## cubic Al₂B₁₂H₁₂ (space group Fm-3)
DFT-HSE06 results
computed band gap: 4.12 eV

## LiWF5 (space group C2/c)
DFT-HSE06 results
computed band gap: 2.51 eV

## monoclinic LiScBr₄ (space group P2/m)
DFT-HSE06 results
computed band gap: 3.60 eV

## monoclinic Cs₂TcCl₄F₂ (space group C2/m)
DFT-HSE06 results
computed band gap: 3.31 eV

## BaPdIn2Sn (space group I4mm)
DFT-HSE06 results
computed band gap: 0.00 eV

## orthorhombic ordered CuSe₀.₇₅S₀.₂₅ (space group Pmn2₁)
DFT-r2SCAN results
computed band gap: 0.00 eV

## SrPtUO6 (space group P-31c)
DFT-HSE06 results
computed band gap: 3.09 eV

## monoclinic CsCaMnCl₅ (space group C2/c)
DFT-HSE06 results
computed band gap: 5.71 eV